Q: What does DFT-PBEsol give for a single Bi adatom at a close-packed step of Ta(110)?
A: The closest Ta contact distance at the base of the step is 2.94 angstrom, the AIM atomic charge at the step's foot is -0.51 e and the magnitude of the Hirshfeld-partitioned spin moment at the step foot is 0.00 μ_B.